DFT results

- TaCl5/m-HfO2(-111), hydroxylated (terminal OH: 2.3 nm⁻², bridging OH: 2.3 nm⁻², H2O: 2.3 nm⁻²), associative (non-dissociative) adsorption at 0.76 nm⁻²: r2SCAN+rVV10 (remark: a bond of the surface opens) shortest bond from adsorbate Cl to surface Hf 2.68 Å, shortest bond from adsorbate Ta to surface O 1.86 Å, d_min(H···Cl) for O-H···Cl hydrogen bonds donated by the surface 2.05 Å, largest adsorption-induced change in Ta-Cl bond length 0.247 Å